formula	space group	system	functional	remark	result
wurtzite GaN with B on 6.25% of the cation sites	-	stress-free, one quasi-random Ga45B3N48 cell, uniform polarization reversal through the layered hexagonal structure	PBEsol	the same calculation in r2SCAN+rVV10 missed its lab check; real films switch at far lower fields	intrinsic coercive field for forward switching, from the steepest slope of the energy path 37.0 MV/cm; backward-switching intrinsic E_c, from the steepest gradient of the energy–polarization path 37.1 MV/cm
Ru(0001), with a quarter layer of O in hcp hollows (2×2)	-	C atom (in CO; bonded to O, and to Ru of the surface) of reacted Cr(CO)6 (split into C5CrO5 (on Ru) and CO (on Ru)), coverage 0.99 per nm²	RPBE ΔSCF on r²SCAN+rVV10 geometries	its lab check passed, but had no case like this; other products may be lower	C 1s XPS peak position on a Fermi-referenced binding-energy scale calibrated with one measured line 285.46 eV
ZnTe	F-43m	interstitial Al	r²SCAN+rVV10 with HSE06 band edges	a lower state may be missing; the guest may have taken a host atom's site; spin-orbit coupling matters here, and is left out; a charge may not be stable	(+/−) defect level above the top of the valence band 2.25 eV; (+/−) defect level below the bottom of the conduction band 0.07 eV
a-InGaZnO₄ cooled at a rate of 3 × 10¹² K/s	-	O atom (bonded to 1 In, 2 Ga and 1 Zn; 2.91 Å from the defect) at interstitial H (charge -1; as H on metal; nearest metals Zn at 1.8 Å, Zn at 2.0 Å, Ga at 2.0 Å, Ga at 2.8 Å and Zn at 3.1 Å)	LAK on r²SCAN geometries	such values missed their lab check; a learned potential made the glass; usually not the lowest form at this charge	C_Q (e²qQ/h) of ¹⁷O 3.38 MHz
SiI₄(ads) → SiI₃(ads) + I(ads) on Si-terminated IrSi(011) (axes b < a < c)	-	-	rev-vdW-DF2	it probably has a faster way to split; an earlier saddle may be higher; a reactant or product has no intact minimum	Si-I separation at the saddle point for the dissociating bond 3.60 Å; magnitude of the imaginary vibrational wavenumber at the saddle point, slab kept rigid 22 cm⁻¹; transition-state net Bader charge of the adsorbate -0.65 e
Al replacing Si at the (112)[1-10] STGB in C11b MoSi₂	-	substitutional at the most compressed Si site, one solute per 0.82 nm²	r2SCAN	not checked against measurements	bulk-to-segregation-site energy difference for the solute, substitutional in bulk MoSi₂ as reference (negative = exothermic segregation) 0.06 eV
gas-phase dissociative ionization e⁻ + ZnEt → Zn + C2H5⁺ + 2 e⁻	-	-	PBE0-D3(BJ)//ωB97X-D3(BJ)	not checked against measurements	thermodynamic energy threshold E_thr at 0 K 8.63 eV
aqueous cleavage of the Al-O bond of [Al(OH)3-OSi(OH)3]⁻ (a cluster model of a silicate of Al) by F⁻	-	with 3 extra explicit water molecules and 1 M etchant, route where the new group first attaches to the metal	PBE0-D3(BJ)/SMD//B3LYP-D4	this method missed its lab check; the change with temperature is unreliable; continuum solvation is poor at so high a charge; the metal has fewer neighbors than in many solids, so may react far more easily than its film; the metal may hold too few waters; ωB97M-V's barriers on metals are below measured ones; forms with a further bridge, which can be much lower, were left out	decadic logarithm of the Eyring–Polanyi rate per bond in s⁻¹ at 80 °C with etchant at 1 mol dm⁻³ 3.3
HfO₂:Co (Pca2₁, 6.25% cation-site substitution, 3.12% of O sites vacant for charge balance)	-	σ = 0, single SQS configuration, Hf₃₀Co₂O₆₂	r²SCAN+rVV10	-	average Bader charge of Co 1.36 e; average Bader charge of Hf 2.72 e; average Bader charge of O -1.36 e
O interstitial in 1:3:2 (In:Ga:Zn) amorphous In-Ga-Zn oxide	-	site whose relaxed q = 0 state is a peroxy group, bonds in Å: first O to Ga 1.89 and In 2.13, second O to Ga 1.93 and In 2.55	HSE06	a learned potential made the glass; not checked against measurements, and a related check on crystals missed; a single hole may be bound too weakly; one site in one model	(0/−) defect level below the bottom of the conduction band 0.71 eV; (−/2−) defect level below the bottom of the conduction band 1.73 eV; (0/−) defect level above the top of the valence band 2.02 eV; (−/2−) defect level above the top of the valence band 0.99 eV
amorphous multicomponent oxide with In, Ga and Zn cations in a mole ratio of 1:1:2	-	O atom (bonded to 3 Zn; to 4 Zn without the defect; 2.08 Å from the defect) at an O vacancy (charge +2; the missing O was bonded to 1 In and 3 Zn; nearest metals Zn at 2.0 Å, Zn at 2.0 Å, Zn at 2.3 Å, In at 2.4 Å and In at 3.3 Å)	LAK on r²SCAN geometries	such values missed their lab check; a learned potential made the glass; includes a lasting rearrangement of the glass	C_Q (e²qQ/h) of ¹⁷O 3.89 MHz
fluorinated m-HfO₂(-111) slab with 18.3 F atoms per nm² of surface	-	C atom (bonded to H and 2 C) of intact adsorbed acetylacetone (enol), at a coverage of 0.76/nm²	PBEsol ΔSCF on r²SCAN+rVV10 geometries	its lab check passed, but had no case like this; the surface is metastable, as it has a lower form; a bond of the surface opens	C 1s XPS binding energy referred to the vacuum level of the surface before adsorption and calibrated to a single measured peak 291.95 eV
gas-phase reaction TaCl2(OiPr)3 → TaCl(OiPr)3 + Cl	-	-	ωB97M-V//PBE0-D3(BJ)	-	bond dissociation enthalpy at 298 K 435.6 kJ/mol; ΔG_rxn at 298 K and 1 bar 392 kJ/mol; ΔG_rxn at 500 K and 1 bar 361 kJ/mol; ΔG_rxn at 700 K and 1 bar 331 kJ/mol
reaction Sb(SH)(g) → Sb(g) + SH(g)	-	-	B2GP-PLYP-D3(BJ)//ωB97X-D3(BJ)	not checked against measurements	bond dissociation energy D_0 2.34 eV
reaction C₂F₅Cl(g) + e⁻ → CF₂ClCF₂⁺(g) + F⁻(g) + e⁻	-	parent molecule: chloropentafluoroethane	r²SCAN-D4//ωB97X-D3(BJ)	not checked against measurements	thermodynamic energy threshold E_thr at 0 K 10.79 eV
clean AlN(11-20)	-	neutral Y atom on Al's site, 1.07 nm² cell	r²SCAN+rVV10	-	mean length of the Y atom's bonds to the host (in the top atomic layer) 2.37 Å; mean length of the Y atom's bonds to the host (in the second atomic layer) 2.34 Å; mean length of the Y atom's bonds to the host (in the third atomic layer) 2.32 Å; mean length of the Y atom's bonds to the host (in the fourth atomic layer) 2.32 Å; mean length of the Y atom's bonds to the host (in the fifth atomic layer) 2.32 Å